Computed values

With PBEsol, we obtain for a neutral Sn-site vacancy (VSn) (3-fold site) in Sn4As3 in R-3m, rhombohedral (supercell of 28 atoms) a density of states within about 0.4 eV of the Fermi energy of 0.381 states/eV per atom.
Calculations on Ta2VMn3Sn2 in Amm2, orthorhombic with PBE yield a density of states within about 0.4 eV of the Fermi energy of 0.913 states/eV per atom, a DOS spin polarization near EF of -1.85 % and a largest local magnetic moment (spin contribution) of 1.865 μ_B.
With PBE, we obtain for a substitutional Cl impurity at the C site (ClC) (next to 1 Nb and 5 Ta) in Ta3NbC4 in Cmmm, orthorhombic (1-in-16 replacement) a density of states within about 0.4 eV of the Fermi energy of 0.356 states/eV per atom.
Calculations on Hf substituting for Zr in ZrNb2 in Fd-3m (12.5% Hf) with LDA yield a density of states within about 0.4 eV of the Fermi energy of 1.530 states/eV per atom.
Calculations on CaAu2Cd in Fm-3m, cubic with r2SCAN yield a density of states within about 0.4 eV of the Fermi energy of 0.352 states/eV per atom.
Calculations on neutral antisite N on the C sublattice (NC) in Nb2CN in Imm2, orthorhombic (supercell of 32 atoms) with PBE yield a density of states within about 0.4 eV of the Fermi energy of 0.470 states/eV per atom.
With rev-vdW-DF2, we obtain for rock-salt VC in Fm-3m a density of states within about 0.4 eV of the Fermi energy of 0.556 states/eV per atom.
Calculations on the neutral C interstitial (C(i)) in CsO2 (cesium superoxide) in I4/mmm, tetragonal (24-atom supercell at -2% (001) epitaxial strain) with PBEsol yield a density of states within about 0.4 eV of the Fermi energy of 0.797 states/eV per atom.
Calculations on a neutral N-site vacancy (VN) (site 3 of 4) in TiNb7N8 in Pmm2, orthorhombic (supercell of 32 atoms) with r2SCAN yield a density of states within about 0.4 eV of the Fermi energy of 0.287 states/eV per atom.
Calculations on Ni4GaAl3 in P4/mmm, tetragonal with SCAN yield a density of states within about 0.4 eV of the Fermi energy of 0.417 states/eV per atom.
With r2SCAN, we obtain for TiIrSi2 in P2_1/m, monoclinic a density of states within about 0.4 eV of the Fermi energy of 0.499 states/eV per atom.
With LDA, we obtain for a substitutional Zn impurity at the Cu site (ZnCu) in tetragonal CuZr2 (1-in-9 replacement) a density of states within about 0.4 eV of the Fermi energy of 0.731 states/eV per atom.
With PBEsol, we obtain for a neutral C interstitial in Ti3Co3Ge2Si in P3 (27-atom cell) a density of states within about 0.4 eV of the Fermi energy of 0.710 states/eV per atom.
Calculations on a substitutional W impurity at the Mo site (WMo) (site 2 of 2) in FeMoPSb in Pm, monoclinic (25% W substitution) with r2SCAN yield a density of states within about 0.4 eV of the Fermi energy of 0.635 states/eV per atom, a DOS spin polarization near EF of -14.96 %, a total magnetic moment per cell of 5.537 μ_B and a largest local magnetic moment (spin contribution) of 1.785 μ_B.
Calculations on a substitutional Sb impurity at the Pb site (SbPb) in PbSiGe2 in Pmm2, orthorhombic (1-in-8 replacement) with PBEsol yield a density of states within about 0.4 eV of the Fermi energy of 0.153 states/eV per atom.
Calculations on a neutral Sn-on-Ge antisite (site 2 of 5) in SnGe5 in P3m1 (24-atom cell) with PBE yield a density of states within about 0.4 eV of the Fermi energy of 0.085 states/eV per atom.